{"formula": "PbCdBr4", "case": "nanosheet, -0.5% in-plane biaxial strain", "xc": "HSE06", "computed minimum vertical band gap [eV]": 4.575}
{"formula": "tetragonal MgCdGe2P4", "sg": "I-4", "case": "-2.4% biaxial strain parallel to (001)", "xc": "PBEsol", "computed minimum vertical band gap [eV]": 1.454}
{"formula": "Pb2Sn2I7Br", "case": "nanosheet, +4% in-plane biaxial strain", "xc": "PBEsol", "computed minimum vertical band gap [eV]": 2.320}
{"formula": "monoclinic Rb3GaO3", "sg": "C2/m", "case": "same cell size and shape as K3GaO3", "xc": "HSE06@PBE", "computed minimum vertical band gap [eV]": 4.703}